Simulation summary

isolated neutral Cu–I diatomic system, lowest electronic state found, classical scattering by the repulsive part of the potential, by centre-of-mass energy | scalar-relativistic PBE0 (remark: not checked against measurements) | momentum transfer cross-section σmt at a collision energy of 100 eV 4.32 Å² | momentum transfer cross-section σmt at a collision energy of 300 eV 2.81 Å² | momentum transfer cross-section σmt at a collision energy of 1000 eV 1.58 Å² | momentum transfer cross-section σmt at a collision energy of 3000 eV 0.832 Å²
a free-standing (112) film of 3 cation layers cut from tetragonal (P42/nmc) HfO2, indexed on a 3.6 × 3.6 × 5.2 Å cell, bare, held to its symmetry | r2SCAN+rVV10 (remark: not checked against measurements; keeps its phase only while its symmetry is held) | effective coordination number in cation layer 1 from the surface, averaged over both faces 4.8 | effective coordination number in cation layer 2 from the surface, averaged over both faces 4.6
cleavage of the SiCl3SiCl2SiCl2–Cl bond in gas-phase Si3Cl8, parent molecule: octachlorotrisilane | ωB97M-V//ωB97X-D3(BJ) (remark: not checked against measurements) | energy required to break the bond at T = 0 K 4.60 eV
F_i in a-In-Ga-Zn-O (In:Ga:Zn = 1:2:1), at a site where it rests at charge -1 as a fluoride ion, with F bonded to Ga at 1.90 Å, Ga at 2.10 Å, Fermi level at the conduction band minimum, against ½F2 | HSE (remark: a learned potential made the glass; not checked against measurements; one site in one model; includes a lasting rearrangement of the glass) | E_f (q = -1) -3.38 eV
beta-silicon nitride (P63/m), nitrogen antisite on the silicon site, net spin 1 μB at charge 0 and 0 μB at charge -1, in a metastable form at charge -1 | HSE | ΔQ (0/-1) 1.32 amu^½ Å | peak atomic displacement for the 0/-1 charge-state pair 0.24 Å
As-doped Si3Ge (P-4m2, 2.08% of Ge sites substituted, 2.5×10²⁰ cm⁻³), ordered alloy, periodic array of neutral dopants, at the undoped r2SCAN lattice, no spin-orbit coupling | r²SCAN (remark: the same calculation in HSE06 missed its lab check) | optical effective mass along the c axis (undoped host, rigid bands, same electron concentration) 0.328 m0 | optical effective mass for E ⊥ c (pure host, rigid bands, equal electron count) 0.521 m0
quartz (silica) (P3221), complex of a substitutional nitrogen impurity at the oxygen site and a substitutional carbon impurity at the silicon site, charge 0, spin 1/2, about C1 symmetry, nucleus: O with 2 Si at 1.62 Å, 2.71 Å from the atom with the most spin | HSE | oxygen-17 hyperfine interaction tensor eigenvalue closest to zero -0.78 MHz | ¹⁷O A-tensor eigenvalue of intermediate magnitude -1.24 MHz | ¹⁷O principal hyperfine coupling constant (largest in magnitude) -4.05 MHz | core-polarization contribution to the ¹⁷O isotropic hyperfine coupling constant 0.51 MHz
hydroxylated monoclinic ZrO2 (-111) surface with a bridging OH density of 4.5 nm⁻², reaction O-[C4H12NSi]* + Hf(NMe2)4 → O-Hf(NMe2)3* + [C4H12NSi]NMe2* (Hf(NMe2)4 = tetrakis(dimethylamido)hafnium) at a full inhibitor layer of bis(dimethylamino)dimethylsilane (bound by SiMe2(NMe2)2 + H* → SiC4H12N* + C2H7N; 2.3 per nm²), 1.33 nm² cell, gas at 10 Pa | transition-state theory on r2SCAN+rVV10 (remark: not checked against measurements; from a constrained structure, not a true saddle; the final products' energy is unknown; the reference layer relaxed to a lower form; with estimated vibrations) | common logarithm of the net per-site reaction rate in s⁻¹ at 150 °C, competition from other reactions ignored -48.2 | common logarithm of the net per-site reaction rate in s⁻¹ at 250 °C, competition from other reactions ignored -40.5 | common logarithm of the net per-site reaction rate in s⁻¹ at 350 °C, competition from other reactions ignored -35.3
B1 magnesium oxide, interstitial chlorine atom | r²SCAN (remark: the guest may have taken a host atom's site; this charge state isn't settled) | QTAIM charge of the Cl atom with the defect in the +2 charge state -0.94 e
amorphous InGaZnO_x (In/Ga/Zn molar ratio 2/2/1), O atom (bonded to 1 In, 1 Ga and 2 Zn at 1.89 to 2.24 Å), defect-free, quenched sample 3 | LAK on r2SCAN geometries (remark: such values missed their lab check; a learned potential made the glass) | ¹⁷O NMR quadrupolar coupling parameter C_Q -2.58 MHz
individual W atom on the (110) surface of Cu | RPBE (remark: the same calculation in r2SCAN+rVV10 missed its lab check on metal adatoms; the adatom is metastable, as it's lower once it enters or rearranges the surface; functionals disagree on its spin) | adsorption energy relative to the free atom (negative = bound) -3.504 eV
silicon-I, complex of a substitutional zinc impurity and a substitutional nitrogen impurity, charge 0, spin 1/2, about Cs symmetry, nucleus: Si with 4 Si at 2.36 to 2.38 Å, 2.36 Å from the atom with the most spin, mean of 2 alike | r2SCAN on HSE06 geometries (remark: the isotropic part lacks core polarization) | ²⁹Si isotropic hf coupling (Axx + Ayy + Azz)/3 -14.5 MHz | silicon-29 dipolar hyperfine coupling constant (A∥ − A_iso)/2 -5.29 MHz
an adlayer of atomic Cl on Si-terminated Mo3Si(110), 1.35 nm² cell | r2SCAN+rVV10//rev-vdW-DF2 (remark: not checked against measurements) | average formation energy per adsorbed species at 0.7 per square nanometre, relative to Cl2 in the gas phase -2.04 eV | average formation energy per adsorbed species at 3.0 per square nanometre, relative to Cl2 in the gas phase -2.08 eV | average formation energy per adsorbed species at 4.4 per square nanometre, relative to Cl2 in the gas phase -2.07 eV | average formation energy per adsorbed species at 5.9 per square nanometre, relative to Cl2 in the gas phase -2.09 eV | average formation energy per adsorbed species at 7.4 per square nanometre, relative to Cl2 in the gas phase -2.06 eV | average formation energy per adsorbed species at 8.9 per square nanometre, relative to Cl2 in the gas phase -1.96 eV
amorphous In-Zn oxide (In:Zn = 1:1), Zn atom (bonded to 4 O; 3.53 Å from the defect) at an O vacancy (charge +2; the missing O was bonded to 3 In and 1 Zn; nearest metals Zn at 2.1 Å, In at 2.4 Å, In at 2.6 Å, In at 2.7 Å and Zn at 2.8 Å) | LAK on r2SCAN geometries (remark: such values missed their lab check; a learned potential made the glass) | QCC C_Q for Zn-67 33.9 MHz
amorphous InGaZnO_x (In/Ga/Zn molar ratio 4/1/1), Ga atom (bonded to 4 O; 2.48 Å from the defect) at interstitial H (charge -1; as a hydroxyl; nearest metals Ga at 2.5 Å, Zn at 2.7 Å, In at 2.7 Å, Zn at 3.1 Å and In at 3.2 Å) | r²SCAN (remark: such values missed their lab check; a learned potential made the glass; it may ionize in a larger cell; metals trap two of the electrons, and in HSE06 such forms are almost never as stable as charge +1) | ⁷¹Ga quadrupole coupling constant (C_Q) 21.7 MHz | quadrupolar asymmetry 0.68
gas-phase dissociative ionization e⁻ + HfMeF2 → HfF2 + CH3⁺ + 2 e⁻ | B2GP-PLYP-D3(BJ)//ωB97X-D3(BJ) (remark: not checked against measurements; the spin-orbit correction may lower a closed shell slightly too much) | minimum energy thermochemically required for the reaction at 0 K 12.75 eV
sinoite (disilicon dinitride oxide), interstitial hydrogen atom, net spin 1 μB at charge 0 and 0 μB at charge -1 | DD-r2SCAN + one-dimensional multiphonon theory with HSE06 coupling (remark: one charge is never the lowest (negative U); one vibration describes it poorly; depends on where the coupling is taken; such values missed their lab check badly, and real capture can be far faster) | direct NMP electron capture cross section, 300 K, charge state 0 4.7e-19 cm²
the reaction NiHCl* + H* → NiCl* + H2* on Al/Ni-terminated NiAl(110) | rev-vdW-DF2 (remark: this method puts whole depositions too far uphill) | reaction energy relative to isolated adsorbed species, without coadsorbate interactions 0.69 eV
aqueous wet-etch step in which HF breaks the Si-Br bond of SiH2(SiH3)-Br (a cluster model for silicon previously etched with a halogen), 3 further explicit waters, etchant at 1 mol/L, an alternative to the lowest path found, direct path with no adduct | LC-ωPBE-D3(BJ)/SMD//B3LYP-D4 (remark: this method missed its lab check) | Δ‡G at 25 °C (greatest increase from the reactants or any preceding local minimum) 31.9 kJ/mol
a free-standing (110) film of 8 cation layers cut from polar orthorhombic (Pca21) Hf0.5Zr0.5O2, polar axis c, Hf and Zr in alternate planes, with 3 H2O taken up on each face per 37 Å² cell | r2SCAN+rVV10 (remark: not checked against measurements; sensitive to the arrangement of H; the k-mesh can miss a band edge) | depth of the bulk conduction band minimum below the mean vacuum level of the two faces 1.27 eV
LaIr3Ge2 (P6/mmm), r2SCAN structure | LAK | mean Fermi velocity vF 8.74 ×10⁵ m/s
zinc-blende Si0.5Ge0.5 (F-43m), complex of an interstitial hydrogen atom and a silicon vacancy defect, an ordered alloy, charge +1, C3v symmetry, local vibrational mode: the 2nd highest of 2, a bend or wag of H across its bond to Ge, 2-fold degenerate | HSE06 at r2SCAN's lattice (remark: the cell may be too small) | ω_harm (64-site cell, 1 k-point) 561 cm⁻¹
tungsten (Pm-3n), tungsten vacancy hopping, self-diffusion | optB86b-vdW on r2SCAN geometries | activation energy for diffusion including vacancy formation, thermal equilibrium vacancies 6.33 eV
gas-phase dissociative electron attachment e⁻ + allyl → C2H3 + CH2⁻, parent molecule: allyl radical | CCSD(T)//ωB97X-D3(BJ) (remark: not checked against measurements) | minimum energy thermochemically required for the reaction at 0 K 4.62 eV